First-principles data

- amorphous SiO2 with an OH coverage of 4.1 nm⁻², etch step (*O)3SiF + HF(g) → (*O)2SiF2 + *OH (HF breaking the Si-O back bond), at a site where one Si atom starts bonded to F at 1.59, O at 1.60, O at 1.63, O at 1.63 Å, 1.45 nm² cell: transition-state theory on rev-vdW-DF2//r2SCAN+rVV10 (remark: r2SCAN+rVV10 missed its lab check on barriers; one patch of a glass that a learned potential made; one site of one small amorphous model; the reference surface relaxed to a lower form; the surface is metastable, as it has a lower form) log10 of the surface reaction rate constant in s⁻¹ at 25 °C, from the adsorbed state -6.2, log10 of the surface reaction rate constant in s⁻¹ at 600 °C, from the adsorbed state 6.1
- otherwise bare Ge(001)-(2×1), reaction CH2* → CH* + H* (decomposition of an adsorbed fragment; the group's H moves to a surface Ge atom that is bonded to its site) bridging neighbouring atoms of two dimers in one row (Ge and Ge), 2.56 nm² cell: transition-state theory on rev-vdW-DF2//r2SCAN+rVV10 (remark: r2SCAN+rVV10 missed its lab check on barriers; the surface rearranged as it relaxed) log10(k/s⁻¹) at 300 °C -8.5, log10(k/s⁻¹) at 400 °C -5.2, log10(k/s⁻¹) at 500 °C -2.8
- amorphous InGaZnO4 with 6.9 OH/nm², reaction O-H* + O-GaEt2* → (O)2GaEt* + C2H6 (later ligand exchange; following O-H* + GaEt3 → O-GaEt2* + C2H6; the grafted Ga is bonded to two O of the surface), 1.16 nm² cell: transition-state theory on r2SCAN+rVV10 (remark: this method missed its lab check on barriers; a higher saddle may lie on the way; a lower path may exist; one patch of a glass that a learned potential made) log10(k/s⁻¹) at 100 °C -8.9, log10(k/s⁻¹) at 200 °C -4.5, log10(k/s⁻¹) at 300 °C -1.6, log10(k/s⁻¹) at 400 °C 0.4
- hydroxylated m-ZrO2(001) with 7.5 bridging OH per nm², reaction O-Zr(C5H5)(NMe2)2* + H2O → O-Zr(C5H5)(NMe2)(OH)* + HNMe2 (co-reactant's ligand exchange; following O-H* + ZrCp(NMe2)3 → O-Zr(C5H5)(NMe2)2* + HNMe2; the grafted Zr is bonded to two O and one OH of the surface), 1.07 nm² cell: transition-state theory on HSE06-D3(BJ)//r2SCAN+rVV10 (remark: r2SCAN+rVV10 missed its lab check on barriers; a higher saddle may lie on the way; the barrier may be largely the molecule's release from another site) base-10 logarithm of the forward reaction rate constant (s⁻¹) from the adsorbed complex at 300 °C 5.4, base-10 logarithm of the forward reaction rate constant (s⁻¹) from the adsorbed complex at 400 °C 6.5
- (0001) surface of β-Si3N4 covered with NH2 (6.0 nm⁻²) and NH (6.0 nm⁻²), reaction N-H* + ScCp3 → N-Sc(C5H5)2* + CpH (first ligand exchange), 1.50 nm² cell: transition-state theory on HSE06-D3(BJ)//r2SCAN+rVV10 with a ωB97M-V cluster correction (remark: r2SCAN+rVV10 missed its lab check on barriers) base-10 logarithm of the forward reaction rate constant (s⁻¹) from the adsorbed complex at 100 °C -9.2, base-10 logarithm of the forward reaction rate constant (s⁻¹) from the adsorbed complex at 200 °C -4.5, base-10 logarithm of the forward reaction rate constant (s⁻¹) from the adsorbed complex at 300 °C -1.5, base-10 logarithm of the forward reaction rate constant (s⁻¹) from the adsorbed complex at 400 °C 0.6
- bixbyite-structured In2O3 (111) surface without adsorbates, etch step *OH + *OH → *O + H2O(g) (H2O forming from OH and a neighbouring OH; once the site has reacted with 2 HCl), 1.78 nm² cell: transition-state theory on HSE06-D3(BJ)//r2SCAN+rVV10 (remark: not checked against measurements; the initial surface may have a lower form; the products lie above the transition state) log10 of the barrier-crossing rate constant in s⁻¹ at 25 °C -11.4, log10 of the barrier-crossing rate constant in s⁻¹ at 250 °C -0.9, log10 of the barrier-crossing rate constant in s⁻¹ at 600 °C 4.7
- AlN(10-10) surface, no adsorbates or surface termination groups, reaction SiH3(NiPr2) → SiH3* + NiPr2* (dissociative adsorption), 0.93 nm² cell: transition-state theory on rev-vdW-DF2//r2SCAN+rVV10 (remark: r2SCAN+rVV10 missed its lab check on barriers; a barrierless path may exist; a lower path may exist) log10 of the surface reaction rate constant in s⁻¹, starting from the adsorbed state, at 100 °C 6.0, log10 of the surface reaction rate constant in s⁻¹, starting from the adsorbed state, at 200 °C 7.3, log10 of the surface reaction rate constant in s⁻¹, starting from the adsorbed state, at 300 °C 8.2, log10 of the surface reaction rate constant in s⁻¹, starting from the adsorbed state, at 400 °C 8.8
- fluorinated alpha-Al2O3(0001), 10.2 F/nm², ligand transfer F* + GaCl3 → Cl* + GaFCl2, which hands Cl to a top Al atom (originally bonded to 2 O and 2 F), 1.37 nm² cell: transition-state theory on HSE06-D3(BJ)//r2SCAN+rVV10 (remark: r2SCAN+rVV10 missed its lab check on barriers; a higher saddle may lie on the way; the products lie above the transition state; the starting site has a lower form) log10 of the surface reaction rate constant in s⁻¹ at 150 °C, from the adsorbed state 6.2, log10 of the surface reaction rate constant in s⁻¹ at 250 °C, from the adsorbed state 7.4, log10 of the surface reaction rate constant in s⁻¹ at 350 °C, from the adsorbed state 8.2
- Si(001)-2×1 slab with Ge as its top layer and no other adsorbates, reaction CH2* → CH* + H* (decomposition of an adsorbed fragment; the group's H moves to a surface Ge atom that is two bonds from its site) bridging the two atoms of one dimer (Ge and Ge), 2.36 nm² cell: transition-state theory on RPBE//r2SCAN+rVV10 (remark: r2SCAN+rVV10 missed its lab check on barriers) log10 of the barrier-crossing rate constant (k in s⁻¹) at 400 °C -5.1, log10 of the barrier-crossing rate constant (k in s⁻¹) at 600 °C -0.9, log10 of the barrier-crossing rate constant (k in s⁻¹) at 800 °C 1.8, log10 of the barrier-crossing rate constant (k in s⁻¹) at 1000 °C 3.7
- Si(100)-(2×1), with one OH and one H on each dimer, and every OH on the same side of the row, reaction O-H* + ZrCp(NMe2)3 → O-Zr(C5H5)(NMe2)2* + HNMe2 (first ligand exchange), 1.18 nm² cell: transition-state theory on HSE06-D3(BJ)//r2SCAN+rVV10 (remark: r2SCAN+rVV10 missed its lab check on barriers; a barrierless path may exist; the saddle may be that of another motion) log k (k in s⁻¹) for crossing the barrier from an intermediate, 100 °C 11.8, log k (k in s⁻¹) for crossing the barrier from an intermediate, 200 °C 12.0, log k (k in s⁻¹) for crossing the barrier from an intermediate, 300 °C 12.1, log k (k in s⁻¹) for crossing the barrier from an intermediate, 400 °C 12.2
- clean Si(001)-2×1, strained by +1.5% in its plane, reaction Sn (adatom) + Si (top layer) → Sn (top layer) + Si (adatom) (an adatom's exchange into the top layer), 2.44 nm² cell: transition-state theory on RPBE//r2SCAN+rVV10 (remark: not checked against measurements; a higher saddle may lie on the way; its electronic state is in doubt) log10(k/s⁻¹) at 400 °C 4.3, log10(k/s⁻¹) at 600 °C 6.2, log10(k/s⁻¹) at 800 °C 7.5, log10(k/s⁻¹) at 1000 °C 8.3